Calculations on TiMnO4 in P21/c (+2% (001) biaxial strain, out-of-plane dimension fixed) with r2SCAN meta-GGA yield a directionally averaged hole effective mass (harmonic mean) of 2.334 m_e, a maximum spin magnetic moment on a single atom of 2.786 Bohr magnetons, a total energy per atom referenced to zero strain of 11.99 meV per atom and a mean in-plane normal stress in the tension-positive convention of 9.873 GPa. Calculations on BaTiAs2 in P63/mmc with SevenNet-l3i5 (machine-learned potential) yield an atomic volume of 26.0 Å³/atom. Calculations on pre-perovskite PbTiO3 in I4/m (at 5 GPa) with HSE06 hybrid DFT yield a theoretical bandgap energy of 3.28 eV. Calculations on TlCrO2Cl2 in Pmm2 (ferromagnetic configuration) with SCAN+rVV10 yield a maximum spin magnetic moment on a single atom of 2.871 Bohr magnetons. With SOGGA11, we obtain for Ni3Ag7 in C2/m (remark: doubtful: it includes the strain energy of another functional's geometry) a formation energy per atom of 0.19 eV/atom. Calculations on C4H4I2HgN2 in C2/c with HSE06+D3(BJ) yield a theoretical bandgap energy of 2.47 eV. Calculations on Sn13C in I-4m2 (at p = 2 GPa) with DFT (PBEsol) yield an atomic volume of 30.4 Å³/atom. With MVS, we obtain for Mn2GeSe4 in I-42m a maximum spin magnetic moment on a single atom of 4.240 Bohr magnetons. Calculations on Mg3STe2 in P3m1 with M06-SX yield a theoretical bandgap energy of 2.60 eV. Calculations on UNi2Si2 in P4/nmm with MACE-MPA-0 (machine-learned potential) (remark: not the ground state) yield a lowest optical-branch frequency at the BZ center (negative for an imaginary mode) of 61.69 cm-1. Calculations on PI5 in P4/nmm (at p = 8 GPa) with HSE06+D3(BJ) yield a theoretical bandgap energy of 0.00 eV. With DFT (PBEsol), we obtain for Na6H2ClF3 in Cm a formation energy per atom of -1.69 eV/atom.